Calculations on Au₂Ag (Immm) with PBE+D3(BJ) yield an electronic density of states near the Fermi level (within about 0.4 eV) of 0.264 states/eV per atom.